First-principles data

Formula, Space group, Method, Result
L-antimony(III) oxide fluoride, -, r2SCAN meta-GGA, electron Fröhlich coupling constant α 3.59; large-polaron binding energy Ep (electrons) 184.8 meV; Fröhlich hole–LO-phonon coupling constant α 3.92; hole Fröhlich polaron binding energy E_pol 198.3 meV; average LO phonon energy 49 meV; high-frequency relative permittivity used in polaron modelling 3.69
ordered Ga0.25Al0.75N, Pmn21, r2SCAN meta-GGA, electron Fröhlich coupling constant α 0.66; large-polaron binding energy Ep (electrons) 70.9 meV; electron large-polaron effective mass 0.337 m_0; Fröhlich hole–LO-phonon coupling constant α 1.47; hole Fröhlich polaron binding energy E_pol 158.8 meV; average LO phonon energy 106 meV
Er2O2S, P-3m1, r2SCAN meta-GGA, electron Fröhlich coupling constant α 1.67; large-polaron binding energy Ep (electrons) 99.3 meV; electron large-polaron effective mass 0.896 m_0; Fröhlich hole–LO-phonon coupling constant α 2.33; hole Fröhlich polaron binding energy E_pol 140.7 meV; average LO phonon energy 58 meV
SrScInO4, Pmc21, r2SCAN meta-GGA, electron Fröhlich coupling constant α 1.66; large-polaron binding energy Ep (electrons) 119.9 meV; electron large-polaron effective mass 0.602 m_0; Fröhlich hole–LO-phonon coupling constant α 6.33; average LO phonon energy 71 meV; high-frequency relative permittivity used in polaron modelling 4.16